Calculated properties

WAlS4 (Cmmm), +5.4% shear strain between [100] and [001] / DFT (PBEsol) / lowest zone-centre optic mode frequency (negative when imaginary): -136.9 1/cm
wakefieldite (YVO4), (001) in-plane biaxial strain of -3% / HSE06+BSE / binding energy of the lowest Q = 0 exciton: 0.929 eV / real part of the complex refractive index at 589 nm with excitonic effects: 2.137 [measured: unstrained YVO4 (tetragonal, I41/amd): refractive index = 2.1 (single crystal, average index)]
LiZn2ScSe4 (I-42m) / DFT (PBEsol) / low-frequency dielectric constant: 10
Ta2MoIr (P4/mmm), lattice fixed to that of Ta2MoCo / vdW-DF-cx / DOS within ~0.2 eV of E_F: 0.603 states/eV per atom / mean Fermi speed: 4.915 10⁵ m/s
AgNCO (P21/m), uniaxial [100] strain of -1.5% / rVV10 / lowest zone-centre optic mode frequency (negative when imaginary): 38.04 1/cm
In4AlP5 (Imm2) / SCAN (remark: doubtful: it includes the strain energy of another functional's geometry) / formation energy: -0.4 eV/atom
NaAg2ScCl6 (R-3), uniaxial [1-100] strain of -1% / DD-r2SCANH / computed minimum vertical band gap: 6.141 eV
ZnGa2ZrN4 (I-4) / DFT (PBEsol) / computed bandgap energy: 2.4 eV
TaAlPt3 (Cmcm) / DFT-LDA / volume: 15 Å³ per atom
W2IrCuAl2 (F222) / HSE06 hybrid DFT / formation energy: -0.1 eV/atom
HfNi4Au (F-43m) / HSE06 hybrid DFT (remark: without LO-TO splitting) / highest Γ-point phonon frequency: 372 1/cm
Cd7S2Se3Te2 (R3m) / HSEsol+SOC / computed minimum vertical band gap: 0.363 eV
RbHS (Cmcm), (001) in-plane biaxial strain of +2% / r2SCAN meta-GGA / largest S–ligand distance in the first coordination shell: 1.347 angstrom / strain perpendicular to the (001) plane: -1.361 %
BaPbGe2O6 (Fm-3m) / HSE06 hybrid DFT / computed bandgap energy: 0.8 eV
VSe4 (P4/mcc) / MACE-MPA-0 (machine-learned potential) / formation energy: -0.4 eV/atom
Rb3O4F (I4/mmm) / SevenNet-l3i5 (machine-learned potential) / volume: 22 Å³ per atom